Computed values

3C-silicon carbide, migration of the B interstitial, singly positive by HSE (remark: The lowest form's or the saddle's largest moves, in the smaller cell and then in HSE06, add up to over 0.8 Å, so HSE06's value is less sure) -> migration barrier for 3D diffusion 1.12 eV
Al2O3, In migration by the interstitial mechanism, corundum, charge +1 by r²SCAN (remark: this method missed its lab check) -> energy barrier to migration along [0 0 1] 1.58 eV